Simulation summary

C6H9N3Se2 (space group P21) by HSE06+D3(BJ) -> conduction-band effective mass 1.52 m_0